DFT results

In (I41/acd) | r2SCAN | N_5s(E<sub>F</sub>) of In in states/(eV·In atom): 0.094 | N_5p(E<sub>F</sub>) of In in states/(eV·In atom): 0.34
orthorhombic SrAlP (Pnma) | r2SCAN | V<sub>zz</sub> at the Sr nucleus: 2.90 ×10²¹ V/m² | strontium electric field gradient (EFG) asymmetry parameter: 0.42 | abs(C<sub>Q</sub>) for Sr: 21.4 MHz | highest NQR transition frequency for Sr: 3.52 MHz | V<sub>zz</sub> at the Al nucleus: 2.37 ×10²¹ V/m² | aluminum electric field gradient (EFG) asymmetry parameter: 0.19
orthorhombic ordered Ta<sub>0.5</sub>Nb<sub>0.5</sub>Ga (Pmc2<sub>1</sub>) | r2SCAN | resistivity–mean free path product along the worst axis: 45.3 ×10⁻¹⁶ Ω m²
tetragonal ScNi<sub>9</sub>Al<sub>2</sub> (P4/mmm) | r2SCAN | L*: 84 | CIELAB red-green coordinate a*: -2 | color parameter b*: 8 | C*<sub>ab</sub>: 8
monoclinic Ag<sub>5</sub>MnSe<sub>5</sub> (C2/m) | r2SCAN | E<sub>form</sub>: -0.2 eV per atom
tetragonal Ca<sub>2</sub>IrAu<sub>3</sub>Ga<sub>4</sub> (P-4m2) | r2SCAN | reflectivity (450 nm): 54 % | reflectivity (550 nm): 66 % | reflectivity (633 nm): 66 % | reflectivity (650 nm): 66 %
CeSe4Br6 (P-1) | r²SCAN+rVV10 | energy separation ΔE to the next valence band: 0.22 eV
Cu2HfSeS2 (C2/m) | r2SCAN | r2SCAN band gap before spin-orbit correction: 0.77 eV
orthorhombic Cs<sub>4</sub>AuH<sub>3</sub> (Pmmm) | r²SCAN+rVV10 | conduction-band effective mass: 0.42 m0
monoclinic Rb<sub>3</sub>Ce<sub>2</sub>ThSe<sub>6</sub> (C2/m) | r²SCAN+rVV10 | average Bader volume of Rb: 28.7 Å3 | average Bader volume of Ce: 22.4 Å3 | average Bader volume of Th: 22.9 Å3 | average Bader volume of Se: 39.5 Å3
CuAs (P63/mmc) | r2SCAN | Cu 3d PDOS per atom integrated over occupied states: 9.6 | barycentre of the filled part of the Cu 3d band referenced to the Fermi energy: -3.72 eV | As 4s PDOS per atom integrated over occupied states: 1.8 | barycentre of the filled part of the As 4s band referenced to the Fermi energy: -11.12 eV | As 4p PDOS per atom integrated over occupied states: 3.7 | barycentre of the filled part of the As 4p band referenced to the Fermi energy: -3.80 eV
tetragonal MnNi<sub>9</sub>Ge<sub>2</sub> (P4/mmm) | r2SCAN | μ_Mn: 3.59 μ_B